CoNiRu6 (space group Cmmm, #65), on the lattice of CoNiCu6; PBEsol; net magnetic moment μ: 0.29 μ_B/atom